Simulation summary

Within r2SCAN+rVV10, Hf₃PSe₃ [Pm3̄m, No. 221] is found to have a magnetization M of 0.00 μB/atom.
Within HSE06+D3, ordered Sb₂Te₁.₅S₁.₅ [R3m, No. 160] is found to have a magnetization M of 0.00 μB/atom.
Within r2SCAN+U, CrMgP₂O₇ [C2, No. 5] (remark: the magnetic order is undecided) is found to have a magnetization M of 0.00 μB/atom.
Within r2SCAN, PtMo [Pmma, No. 51] is found to have a magnetization M of 0.00 μB/atom.
RuCs₄O₅ [C2, No. 5] was studied in r2SCAN, where its magnetization M equals 0.00 μB/atom.
Within B3LYP, ordered InAs₀.₅P₀.₅ [P4̄m2, No. 115] is found to have a magnetization M of 0.00 μB/atom.
Pb₃NiSc₅ [P6₃/mcm, No. 193] was studied in r2SCAN, where its magnetization M equals 0.00 μB/atom.
CrIrO4 [I41md] was studied in r2SCAN (remark: the magnetic order is undecided), where its magnetization M equals 0.19 μB/atom.